Simulation summary

4H-SiC [P63mc], Cl on C's site next to P on Si's site, 4H polytype, charge -1, spin 1/2, on the hexagonal site of C and the quasi-cubic site of Si, about C1 symmetry, nucleus: Cl with 2 Si at 2.11 to 2.41 Å, part of the defect, 2.41 Å from the atom with the most spin; r2SCAN on HSE06 geometries (remark: the isotropic part lacks core polarization; in a test radical the isotropic part was over 25% off the all-electron value); ³⁵Cl isotropic HFCC: 26.8 MHz; axial part b of the chlorine-35 hyperfine interaction (where A∥ = a + 2b): 2.82 MHz
monoclinic ZrO2 [P21/c, No. 14], nearest-neighbor Cl_O–N_O pair, charge -1, spin 1/2, on the O site with 4 Zr at a mean 2.21 Å and the O site with 3 Zr at a mean 2.09 Å, about C1 symmetry, nucleus: Cl with 3 Zr at 2.42 to 2.63 Å, 2 O at 2.63 to 2.69 Å and 1 N at 2.70 Å, part of the defect, 2.42 Å from the atom with the most spin; HSE06 hybrid DFT (remark: the isotropic part lacks core polarization; in a test radical the isotropic part was over 25% off the all-electron value); ³⁵Cl isotropic HFCC: -3.12 MHz; axial part b of the chlorine-35 hyperfine interaction (where A∥ = a + 2b): -0.39 MHz